First-principles data

ordered Sc0.75In0.25N (R-3m) was studied in GGA-PBE, where its V/N equals 11.9 Å^3/atom.
NaAgNb2O6 (R3) (at 2 GPa) was studied in GGA-PBEsol, where its V/N equals 11.8 Å^3/atom.